With LAK on r2SCAN geometries, we obtain for an O atom (bonded to 1 Ga and 3 Zn at 1.82 to 2.07 Å) in amorphous oxide of Ga and Zn in the atomic ratio 1:5 (melt-quench model no. 5, without defects) (remark: such values missed their lab check; a learned potential made the glass) a quadrupole coupling C_Q of ¹⁷O of -2.76 MHz.
Calculations on an O atom (bonded to 3 Ga at 1.85 to 2.02 Å) in amorphous In-Ga oxide (In:Ga = 1:5) (defect-free, quenched sample 7) with LAK on r2SCAN geometries (remark: such values missed their lab check; a learned potential made the glass) yield a quadrupole coupling C_Q of ¹⁷O of 5.03 MHz.
Calculations on an O atom (bonded to 1 In and 2 Ga at 1.86 to 2.20 Å) in amorphous oxide of In and Ga in the atomic ratio 1:1 (melt-quench model no. 8, without defects) with r2SCAN with semicore states (remark: such values missed their lab check; a learned potential made the glass) yield a quadrupole coupling C_Q of ¹⁷O of 4.51 MHz.
With r²SCAN, we obtain for an O atom (bonded to 1 Ga and 3 Zn; 2.78 Å from the defect) at an O vacancy (charge +2; the missing O was bonded to 2 Ga and 2 Zn; nearest metals Ga at 1.9 Å, Zn at 2.2 Å, Zn at 2.3 Å, Ga at 3.3 Å and Zn at 3.6 Å) in amorphous oxide of Ga and Zn in the atomic ratio 1:1 (remark: such values missed their lab check; a learned potential made the glass; includes a lasting rearrangement of the glass) a quadrupole coupling C_Q of ¹⁷O of -4.58 MHz and a field-gradient asymmetry η of 0.85.
Calculations on an O atom (bonded to 2 Ga and 1 Zn; 3.02 Å from the defect) at an O vacancy (charge 0; the missing O was bonded to 2 Ga and 1 Zn; nearest metals Zn at 1.3 Å, Ga at 1.6 Å, Ga at 2.8 Å, Ga at 3.2 Å and Ga at 3.5 Å) in amorphous Ga-Zn oxide (Ga:Zn = 2:1) with HSE06 on r2SCAN geometries (remark: such values missed their lab check; a learned potential made the glass; includes a lasting rearrangement of the glass) yield a quadrupole coupling C_Q of ¹⁷O of 4.13 MHz.
With HSE06 on r2SCAN geometries, we obtain for an O atom (bonded to 2 In and 2 Zn; 2.60 Å from the defect) at interstitial H (charge -1; as a hydroxyl; nearest metals Zn at 2.4 Å, Zn at 2.4 Å, Zn at 2.5 Å, Zn at 2.8 Å and In at 2.9 Å) in amorphous 1:1:2 indium-gallium-zinc oxide (remark: such values missed their lab check; a learned potential made the glass; it may ionize in a larger cell; metals trap two of the electrons, and in HSE06 such forms are almost never as stable as charge +1; includes a lasting rearrangement of the glass) a quadrupole coupling C_Q of ¹⁷O of 2.63 MHz.
Calculations on an O atom (bonded to 2 Ga and 1 Zn; 2.70 Å from the defect) at an O vacancy holding one H (charge +1; as H on metal; the missing O was bonded to 1 In and 2 Zn; nearest metals Zn at 1.9 Å, In at 1.9 Å, Zn at 1.9 Å, Ga at 3.5 Å and Ga at 3.7 Å) in amorphous 1:2:1 indium-gallium-zinc oxide with HSE06 on r2SCAN geometries (remark: such values missed their lab check; a learned potential made the glass; includes a lasting rearrangement of the glass) yield a quadrupole coupling C_Q of ¹⁷O of 5.80 MHz.
With LAK on r2SCAN geometries, we obtain for an O atom (bonded to 2 Ga and 1 Zn at 1.83 to 2.04 Å) in amorphous oxide of Ga and Zn in the atomic ratio 5:1 (melt-quench model no. 6, without defects) (remark: such values missed their lab check; a learned potential made the glass) a quadrupole coupling C_Q of ¹⁷O of 5.32 MHz.
Calculations on an O atom (bonded to 2 In and 1 Ga; 3.41 Å from the defect) at an O vacancy with one H 2.3 Å away (charge -1; as H on metal; the missing O was bonded to 1 In and 2 Ga; the metals nearest to the vacant site are Ga at 1.7 Å, In at 1.7 Å, Ga at 2.2 Å, Zn at 3.2 Å and In at 3.2 Å) in amorphous 2:1:1 indium-gallium-zinc oxide with LAK on r2SCAN geometries (remark: such values missed their lab check; a learned potential made the glass; it may ionize in a larger cell; metals trap two of the electrons, and in HSE06 such forms are almost never as stable as charge +1; the sign means little, as η is near 1) yield a quadrupole coupling C_Q of ¹⁷O of -4.31 MHz.
Calculations on an O atom (bonded to 1 In and 2 Ga; 3.02 Å from the defect) at interstitial H (charge +1; as a hydroxyl; nearest metals Ga at 2.5 Å, In at 2.6 Å, In at 2.8 Å, In at 3.1 Å and In at 3.3 Å) in amorphous 3:2:1 indium-gallium-zinc oxide with r²SCAN (remark: such values missed their lab check; a learned potential made the glass) yield a quadrupole coupling C_Q of ¹⁷O of 5.15 MHz and a field-gradient asymmetry η of 0.50.
With r²SCAN, we obtain for an O atom (bonded to 1 In and 2 Ga; 2.68 Å from the defect) at interstitial H (charge -1; as H on metal; nearest metals In at 1.8 Å, In at 2.0 Å, Ga at 3.2 Å, Zn at 3.3 Å and Ga at 3.5 Å) in amorphous 3:1:1 indium-gallium-zinc oxide (remark: such values missed their lab check; a learned potential made the glass; usually not the lowest form at this charge) a quadrupole coupling C_Q of ¹⁷O of 5.66 MHz and a field-gradient asymmetry η of 0.60.
Calculations on an O atom (bonded to 1 In and 2 Ga; to 2 Ga and 1 Zn without the defect; 2.50 Å from the defect) at an O vacancy holding one H (charge +1; as H on metal; the missing O was bonded to 1 In and 2 Ga; nearest metals Ga at 2.0 Å, In at 2.1 Å, Ga at 2.2 Å, Ga at 3.1 Å and In at 3.6 Å) in amorphous 1:4:1 indium-gallium-zinc oxide with LAK on r2SCAN geometries (remark: such values missed their lab check; a learned potential made the glass) yield a quadrupole coupling C_Q of ¹⁷O of -4.04 MHz.